Calculated properties

At the HISS level, the rhombohedral Sc3C(11-20) surface [R-3m] (4.9 Å slab) shows a workfunction of 3.29 eV.
At the HSE06 level, neutral antisite Bi on the P sublattice in trigonal CaMg2PBi [P3m1] (45-atom cell, μi = μi(pure element)) (remark: doubtful: it includes the strain energy of another functional's geometry) shows a formation energy E_f of 0.87 eV.
At the r2SCAN level, neutral antisite Ni on the As sublattice in orthorhombic NiRb2As2 [Cmcm] (cell size N_atoms = 30) shows a maximum atom-resolved spin moment of 0.689 Bohr magnetons.
At the HSE06 level, the monoclinic MoCs2O2S2(001) surface [C2/c] (13.1 Å slab) shows an average nearest-neighbour interatomic distance of 2.262 angstrom, a distance between the top and bottom atomic planes of the slab of 12.29 angstrom and a smallest interatomic separation of 1.731 angstrom.
According to PBEsol, the trigonal TiWSiC3(11-20) surface [P3m1] (4.7 Å slab) has a surface energy γ of 2.05 J m-2.
At the PBEsol level, In substituting for Mn in K2MnCl4Br2 [I4/mmm] (1 in 4) (remark: doubtful: the moment doesn't fit the electron count, so bands are partly filled on this k-mesh) shows a net magnetic moment of the simulation cell (spin only) of 9.32 Bohr magnetons and a maximum atom-resolved spin moment of 2.820 Bohr magnetons.
At the HSE12 level, a Ga-for-Si substitution in orthorhombic Ti2SiGe3 [C222] (sublattice concentration 1/6) shows an average DOS within approximately ±0.4 eV of the Fermi level of 0.273 states/eV per atom.
According to PBEsol, tetragonal RuPrGe [P4/nmm] has an atomic volume of 20.1 Å^3/atom.
At the r2SCAN level, N substituting for S in Cs4SSe [R-3m] (1 in 4) (remark: doubtful) shows a maximum atom-resolved spin moment of 0.978 Bohr magnetons.
According to PBEsol, a neutral Cl interstitial in rhombohedral Na2KSbCl6 [R3] (cell size N_atoms = 30) (remark: doubtful) has a net magnetic moment of the simulation cell (spin only) of 0.500 Bohr magnetons and a maximum atom-resolved spin moment of 0.090 Bohr magnetons.
At the OFR2 level, neutral antisite Cu on the Nb sublattice in rhombohedral CuCo3Nb2 [R-3m] (cell size N_atoms = 24) shows an average DOS within approximately ±0.4 eV of the Fermi level of 1.202 states/eV per atom, a spin polarization near EF of -12.68 %, a net magnetic moment of the simulation cell (spin only) of 13.22 Bohr magnetons and a maximum atom-resolved spin moment of 1.041 Bohr magnetons.
According to HSE06, the orthorhombic Pb5Se3Te2(010) surface [Immm] (6.3 Å slab) has an EA of 3.17 eV.
According to LDA, the monoclinic CdGePAs(010) surface [Cc] (8.2 Å slab) has an ionization potential of 5.34 eV.
According to PBEsol, the orthorhombic RhLaSi2(001) surface [Cmcm] (8.4 Å slab) has an average DOS within approximately ±0.2 eV of the Fermi level of 0.608 states/eV per atom.
According to r2SCAN+rVV10, a Cd-for-Mn substitution in tetragonal MnCsF4 [P4/n] (sublattice concentration 1/4) has a substitution energy E_sub of 2.62 eV.
At the LDA level, a neutral O-site vacancy in rhombohedral HgB2SnO6 [R-3] (40-atom cell, μi = μi(pure element)) (remark: doubtful: it includes the strain energy of another functional's geometry) shows a formation energy E_f of 5.19 eV.
At the GW (G0W0@r2SCAN) level, a Rh-for-Ge substitution in monoclinic HfGeO4 [C2/c] (sublattice concentration 1/4) shows a calculated energy gap between occupied and unoccupied states of 1.724 eV.
According to HSE06, a Mo-for-Nb substitution (site 3 of 6) in orthorhombic PtWNb14 [Cmmm] (sublattice concentration 1/28) has an average DOS within approximately ±0.4 eV of the Fermi level of 0.799 states/eV per atom.
At the PBEsol level, a (110) film of Sr2Cu (about 8 Å thick, with Mg for the outermost Cu) shows an average DOS within approximately ±0.2 eV of the Fermi level of 1.223 states/eV per atom.
At the MACE-MPA-0 (machine-learned potential) level, rhombohedral CdAl2Ga6Pd6 [R-3] shows a G_Hill of 33.92 GPa, a Young's modulus (Voigt–Reuss–Hill average) of 91.50 GPa, an ω_max(Γ) of the simulation cell of 276.2 cm^-1, an E_mix (ref. Pd2Ga2Al and Pd2Ga2Cd, both P-3m1) of -0.181 meV atom⁻¹, a Poisson's ratio (Hill) of 0.349 and a longitudinal wave speed cL in a polycrystal of 4.292 km s⁻¹.
At the HSE06 level, cubic Np3YH8 [Pm-3m] (remark: doubtful: the cells may be in different spin or electronic states, so their differences needn't come from the stated change) shows an atomic volume of 12.6 Å^3/atom.
At the PBEsol level, a Pb-for-Na substitution in cubic AlNaFr2Cl6 [Fm-3m] (sublattice concentration 1/4) shows a net magnetic moment of the simulation cell (spin only) of 1 Bohr magnetons and a maximum atom-resolved spin moment of 0.236 Bohr magnetons.
At the r2SCAN+rVV10 level, monoclinic Sn3In5Pt4Rh2 [Pm] (remark: doubtful: it includes the strain energy of another functional's geometry) shows an E_mix (ref. RhPt2Sn4 and RhPt2In4, both R-3m) of -2.089 meV atom⁻¹.
At the PBEsol level, Si substituting for Ga (site 1 of 3) in a sheet of InGa3Se4 (8.33% Si) (remark: doubtful) shows a workfunction of 4.05 eV.